Simulation summary

A surface Ni atom (bonded to 4 Si, and to Cl of the adsorbate; 0.1 Å above the adsorbate-free surface's top heavy atom) beside intact adsorbed WCl5 on NiSi(010) (clean surface, Pnma indexing, b = shortest axis) (adsorbate coverage of 0.89 per nm²) was studied in r²SCAN+rVV10 (remark: the thin slab distorts; the surface is metastable, as it has a lower form; at best metastable, as a reacted form is lower), where its shortest Ni-Si bond distance equals 2.24 angstrom, its maximum bond distance r_max(Ni–Si) equals 2.39 angstrom and its bond length between surface Ni and adsorbate Cl equals 2.37 angstrom.